Formula & Symmetry & Theory & Remark & Result & lab value \\
\hline
VMn2PdP2 & Pmc21 & r²SCAN & the magnetic order is undecided & max. atomic moment 3.74 μB; magnetisation μ$_{0M}$ 0.00 T; magnitude of the spin polarization at the Fermi level 0.00 %; energy gain of the FM state over the most stable alternative spin configuration -129 meV per magnetic atom & - \\
CoRu3 & P-6m2 & r²SCAN & - & max. atomic moment 1.82 μB; magnetisation μ$_{0M}$ 0.37 T; magnitude of the spin polarization at the Fermi level 15 %; energy gain of the FM state over the most stable alternative spin configuration 22.5 meV per magnetic atom & - \\
tetragonal Sc$_{5}$Ni$_{2}$Sb & No. 140 & r²SCAN & the magnetic order is undecided & max. atomic moment 0.09 μB; magnetisation μ$_{0M}$ 0.03 T; magnitude of the spin polarization at the Fermi level 19 % & - \\
tetragonal CdMn$_{2}$O$_{4}$ (cadmium manganite) & No. 141 & r²SCAN & - & max. atomic moment 3.25 μB; magnetisation μ$_{0M}$ 0.00 T; energy gain of the FM state over the most stable alternative spin configuration -61 meV per magnetic atom & - \\
triclinic FeScW$_{2}$O$_{8}$ & No. 2 & r²SCAN+U & - & max. atomic moment 3.36 μB; magnetisation μ$_{0M}$ 0.00 T; energy gain of the FM state over the most stable alternative spin configuration -38 meV per magnetic atom & - \\
YMn2O5 & Pbam & HSE06 & - & max. atomic moment 3.25 μB; magnetisation μ$_{0M}$ 0.00 T; energy gain of the FM state over the most stable alternative spin configuration -15 meV per magnetic atom & YMn2O5 (phase not stated): ordered moment = 2.78 μB (for Mn, 4.2 K, Mn4+ site, helical order, neutron diffraction) \\
V6AlGe & Pm-3 & r²SCAN & the magnetic order is undecided & max. atomic moment 0.29 μB; magnetisation μ$_{0M}$ 0.26 T; magnitude of the spin polarization at the Fermi level 25 %; energy gain of the FM state over the most stable alternative spin configuration 0.0 meV per magnetic atom & - \\
trigonal HfZrN & No. 156 & r²SCAN & - & max. atomic moment 0.04 μB; magnetisation μ$_{0M}$ 0.05 T; magnitude of the spin polarization at the Fermi level 14 % & - \\
monoclinic Ge$_{2}$MoO$_{6}$ & No. 15 & r²SCAN+U & - & max. atomic moment 1.07 μB; magnetisation μ$_{0M}$ 0.20 T; energy gain of the FM state over the most stable alternative spin configuration 1 meV per magnetic atom & - \\
alpha-argentic fluoride & No. 61 & r²SCAN & - & max. atomic moment 0.48 μB; magnetisation μ$_{0M}$ 0.00 T; energy gain of the FM state over the most stable alternative spin configuration -52 meV per magnetic atom & ordered moment = 0.66 μB (orthorhombic, for Ag, 4.2 K) \\
Fe14ZnGe & Cmmm & r²SCAN & - & max. atomic moment 2.85 μB; magnetisation μ$_{0M}$ 2.23 T; magnitude of the spin polarization at the Fermi level 33 %; energy gain of the FM state over the most stable alternative spin configuration 53 meV per magnetic atom & - \\
tetragonal SrCo$_{4}$B$_{4}$ & No. 86 & r²SCAN & - & max. atomic moment 0.57 μB; magnetisation μ$_{0M}$ 0.25 T; magnitude of the spin polarization at the Fermi level 85 %; energy gain of the FM state over the most stable alternative spin configuration 4 meV per magnetic atom & - \\